{"compound": "Pb2CdSSe2", "space_group": "I4mm, #107", "system": "-1.6% biaxial strain in the (001) plane", "method": "r2SCAN", "lattice parameter a [Å]": 4.179, "lattice constant c [Å]": 17.81, "density [g cm⁻³]": 7.654, "mean nearest-neighbour (NN) spacing [Å]": 2.823, "smallest first-neighbour distance of lead [Å]": 2.908, "maximum distance from Pb to its first-shell neighbors [Å]": 3.270}
{"compound": "NiSe5SF2", "space_group": "P1, #1", "method": "evGW@r2SCAN", "remark": "doubtful: the step to a band edge, which was taken from another method's bands, may not hold here", "calculated Eg [eV]": 2.16}